{"formula": "ZrAuCu₄", "sg": "No. 216", "case": "neutral Zr vacancy, supercell of 24 atoms", "xc": "DFT-PBEsol", "average DOS within approximately ±0.4 eV of the Fermi level [states/eV per atom]": 0.470}
{"formula": "SiSSe", "sg": "No. 14", "case": "isolated sheet, 2 layers thick", "xc": "r2SCAN+D3(BJ)", "ionisation energy [eV]": 6.44}